Simulation summary

Q: What does DFT-PBE give for $\mathrm{Cu_{i}}^{0}$ in SnSi$_2$ (space group C2/m, #12) (36-atom host supercell)?
A: The maximum host-atom displacement Δr$_{max}$ is 0.076 angstrom.